According to GGA-PBE, orthorhombic dinickel germanide in Pnma, No. 62 (+4.5% shear strain between [010] and [001]) (remark: doubtful: the average over energy may be far from the value at the Fermi level itself, and can even change the other way) has a density of states N(E) averaged over approximately E_F ± 0.4 eV of 0.485 states/eV per atom.